Computed values

- SiC (P63mc), Si vacancy in the core of the Si-core 90° partial of Shockley type on the basal plane, 4H polytype, Burgers vector 1/3⟨1-100⟩, line along ⟨11-20⟩, glide plane (0001), core structure: glide set, with the double-period reconstruction, one defect per 12.3 Å of line: DFT (r2SCAN) (remark: a neighbour fills the vacancy at the core or in the bulk) distance from the dislocation core center to the most stable site, q = +1 0.7 angstrom
- Ir (Fm-3m), iridium interstitial at an edge dislocation with Burgers vector b = 1/2⟨110⟩, 1/2⟨110⟩(111) slip system, dislocation line along ⟨112⟩, one defect every 9.4 Å along the dislocation: DFT-PBEsol lowest-energy site to core center distance 1.7 angstrom, excess Voronoi cell volume at its preferred segregation site in the solute-free core 5.1 %
- GaAs (F-43m), V_Ga at the As core of the 90° Shockley partial dislocation, Burgers vector 1/6⟨112⟩, line along ⟨110⟩, glide plane (111), core structure: glide set, with the double-period reconstruction, one defect per 16.0 Å of line: DFT (r2SCAN) distance from the dislocation core center to the most stable site, q = -3 0.7 angstrom, Voronoi excess volume, before segregation, of its most favourable core site at charge -3 3.0 %
- C (Fd-3m), V_C at the 60° perfect dislocation core, Burgers vector 1/2⟨110⟩, line along ⟨110⟩, glide plane (111), core structure: glide set, with a 5/7 ring and its core atoms paired along the line, one defect per 10.1 Å of line: DFT (r2SCAN) distance from the dislocation core center to the most stable site, q = 0 2.6 angstrom, Voronoi excess volume, before segregation, of its most favourable core site at charge 0 -0.3 %